According to r²SCAN+rVV10//rev-vdW-DF2, atomic I adsorbed on Si-terminated C49-TiSi2(021) (axes a < c < b) (remark: the same calculation in rev-vdW-DF2 missed its lab check on binding energies) has a harmonic Gibbs free energy of adsorption at 10 Pa and 200 °C of -1.89 eV, a harmonic Gibbs free energy of adsorption at 10 Pa and 300 °C of -1.68 eV and a harmonic Gibbs free energy of adsorption at 10 Pa and 400 °C of -1.47 eV. According to ωB97M-V//PBE0-D3(BJ), gaseous MoCl3 has a ground-state 2S+1 of 4. At the HSE06 level, the C_Si–H complex near the interface between SiO₂ and the polar faces of 4H-SiC (0.8 Å into the 4H-SiC from interface 1, the Si face, (0001), of 4H-SiC against SiO2) (remark: one site in one model; one charge is only metastable; the passivant doesn't stay bonded at the defect; includes a wider rearrangement of the stack; its depth differs with its charge; this method missed its lab check) shows a +2/+1 trap level above the valence band edge of 4H-SiC of -0.82 eV. At the CCSD(T)//ωB97X-D3(BJ) level, gaseous GeH2(PMe3) (name: dihydrido(trimethylphosphine)germanium) (remark: not checked against measurements; the ion is at best metastable) shows a vertical electron detachment energy of the weakly bound anionic fragment complex of 1.29 eV.